| Compound | Space group | Case | Theory | Remark | Result |
|---|---|---|---|---|---|
| BHCl/Rh(211) adsorption system | - | - | rev-vdW-DF2 | some starts fell apart, so it may be short-lived | d(B_ads–Rh_surf), shortest 2.09 Å; d(H_ads–Rh_surf), shortest 1.68 Å; d(Cl_ads–Rh_surf), shortest 2.56 Å; B-H bond length of the adsorbed species 1.42 Å; B-Cl bond length of the adsorbed species 1.90 Å |
| Pt(MeCp)Me3 adsorbed on hydroxylated monoclinic HfO2(-111), with 2.3 terminal OH and 2.3 bridging OH per nm² | - | coverage 0.76 per nm², intact | r2SCAN+rVV10 | - | length of the shortest adsorbate-to-surface H-Hf bond 2.45 Å; maximum change in Pt–C bond length upon adsorption -0.033 Å; largest C-C bond length change upon adsorption 0.019 Å |
| tetragonal (P42/nmc) phase of ZrO2 doped with La on 6.25% of cation sites, with 1.56% of the O sites vacant for charge compensation | - | clamped to the polar phase's (111) plane at +3% biaxial strain, in its own lowest orientation, one quasi-random Zr30La2O63 cell | LDA | not checked against measurements; the tetragonal cell is distorted, and is tetragonal only on average | shortest axis of the pseudocubic unit cell 5.123 Å; length of the middle pseudocubic axis 5.134 Å; largest pseudocubic lattice parameter 5.222 Å |
| AlMe3 adsorbed on β-Si3N4(0001) with 6.0 Si-H and 6.0 NH per nm² | - | coverage 0.67 per nm², intact | HSE06-D3//r2SCAN+rVV10 | not checked against measurements; counts from the monomer, though the vapour can be largely dimers | E_ads (negative for stable adsorption) -1.10 eV |
| Y_Al in the TiN(001)/a-Al2O3/TiN(001) stack with 5.2 excess O per nm² | - | 3.6 Å from the electrode's outer plane at interface 1, in the amorphous Al2O3, at a site bonded to 1 N + 5 O, 8.6×10¹³ per cm² | HSE06 | one site in one model; the defect moves or rebonds away from this site; includes a wider rearrangement of the stack; a hybrid's energy for a metal is a doubtful reference; not checked against measurements | formation energy at the electrode's Fermi level (against hcp Y and fcc Al) -2.11 eV |
| pair of neutral Nb and W atoms in vacuum | - | lowest electronic state found, relative to the separate atoms | scalar-relativistic r2SCAN | not checked against measurements | V(r = 0.8 Å) 608.2 eV; V(r = 0.9 Å) 360.4 eV; V(r = 1 Å) 214.4 eV |
| reaction Ru(PhEt)(chd)* → Ru(cyclo[CH2CHCHCHCHCH])(PhEt)* + H* on Ru(0001) precovered with 5.0 H per nm² | - | 1.59 nm² cell, PhEt: ethylbenzene, chd: 1,3-cyclohexadiene | r2SCAN+rVV10//rev-vdW-DF2 | the same calculation in rev-vdW-DF2 missed its lab check on clean surfaces' barriers; the search may have missed a lower arrangement of the layer; any barrier to entering the layer is left out | saddle-point energy with respect to the gaseous reactant -0.97 eV |
| rhombohedral BaTiO3 | - | Hf(Ba) defect | HSE06 | this charge state isn't settled | dNN(Hf–O) at q = +2 2.02 Å; displacement of Hf from the lattice site in charge state +2 0.89 Å; dNN(Hf–O) at q = +1 2.01 Å; displacement of Hf from the lattice site in charge state +1 0.88 Å |
| tetragonal (P42/nmc) phase of ZrO2 doped with Ga on 6.25% of cation sites, with 1.56% of the O sites vacant for charge compensation | - | clamped to the polar phase's (111) plane at -3% biaxial strain, in its own lowest orientation, one quasi-random Zr30Ga2O63 cell | r2SCAN | the same calculation in r2SCAN+rVV10 missed its lab check; the tetragonal cell is distorted, and is tetragonal only on average | mean static dielectric constant at fixed strain 29.5; static εzz at fixed strain, z along the film normal and the fourfold axis at about 55° to z 31.8; lowest principal low-frequency permittivity at constant strain, electronic plus ionic 17.8; intermediate principal static dielectric constant at constant strain 31.7; maximum principal static dielectric constant, strain-clamped 39.1 |
| dissociative ionization of gaseous CrO2F into CrO2 + F⁺ + 2 e⁻ by electron impact | - | - | ωB97M-V//ωB97X-D3(BJ) | not checked against measurements; the double hybrid and the other functionals disagree | thermochemical reaction threshold ΔE(0 K) 22.21 eV |
| wurtzite ZnO | P63mc | Sn(Zn) defect, charge +2, no free-carrier scattering, 1e20 defects/cm³ | HSE06 (partly with r2SCAN force constants) + T-matrix and Boltzmann transport | the same calculation in r2SCAN missed its lab check on dopants that give free carriers; the change in the bonds probably reaches beyond the atoms calculated | mean phonon-defect scattering rate τ⁻¹ at 1.5 THz from the mass perturbation VM alone 0.79 ns⁻¹; mean phonon-defect scattering rate τ⁻¹ at 2 THz from the mass perturbation VM alone 3.9 ns⁻¹; mean phonon-defect scattering rate τ⁻¹ at 3 THz from the mass perturbation VM alone 29 ns⁻¹; mean phonon-defect scattering rate τ⁻¹ at 4 THz from the mass perturbation VM alone 19 ns⁻¹ |
| HfBr4 adsorbed on Si(100)-(2×1), with one H on each dimer atom | - | coverage 0.85 per nm², intact | r2SCAN+rVV10 | - | length of the shortest adsorbate-to-surface Hf-H bond 2.37 Å; maximum change in Br–Hf bond length upon adsorption 0.020 Å |
| the gas-phase dissociative ionization e⁻ + Hf(CH2tBu)Cl3 → HfCl3 + CH2tBu⁺ (rearranged) + 2 e⁻ | - | - | ωB97M-V//ωB97X-D3(BJ) | not checked against measurements | thermochemical reaction threshold ΔE(0 K) 9.68 eV |
| fcc/B20 interface with Ir(111) ∥ CoSi(001) | - | listed from the bottom up, matched at 15:5 surface cells, strained by up to 1%, each crystal's close-packed rows turned from the last one's by 3° | LDA + Landauer transport | the same calculation in r2SCAN missed its lab check on sharp joins of pure metals; an idealized interface; sensitive to the cell, as the crystal has few channels; its magnetic state is unsure | resistance-area product 16.0 fΩ m²; ⟨R⟩ for electrons impinging from the bottom Ir lead 97.7 %; ⟨R⟩ from the top CoSi side 43.3 %; conductance per area from the Landauer formula 0.04393 ×10¹⁵ S/m² |
| In-Ga-Zn oxide (amorphous, 5:1:6 metal atomic ratio) | - | Ga atom (bonded to 4 O; 2.68 Å from the defect) at interstitial H (charge -1; as a hydroxyl; nearest metals Zn at 2.5 Å, In at 2.6 Å, In at 2.6 Å, Ga at 2.7 Å and Zn at 2.9 Å) | LAK on r2SCAN geometries | such values missed their lab check; a learned potential made the glass; it may ionize in a larger cell; metals trap two of the electrons, and in HSE06 such forms are almost never as stable as charge +1 | ⁷¹Ga quadrupole coupling constant (C_Q) 16.7 MHz |
| 3-hexyne adsorbed on amorphous SiO2 with 2.1 OSiMe3 and 2.1 OH per nm² | - | coverage 0.69 per nm², intact | ωB97M-V//r2SCAN+rVV10 | not checked against measurements; distant slab atoms move, so it may depend on the cell's size; one small patch, and a learned potential made the glass; the surface is metastable, as it has a lower form; at best metastable, as a reacted form is lower in r2SCAN+rVV10 | E_ads (negative for stable adsorption) -0.79 eV |